Zn2SeS (Cm, No. 8); LDA; mixing energy relative to ZnSe and ZnS in the P63mc structure: 10.90 meV/atom